crystal	symmetry	method	energy of mixing from CdSr4O5 and CdCa4O5 in the C2/m structure [meV/atom]
CdSr3CaO5	Cm	GGA-PBEsol	13.97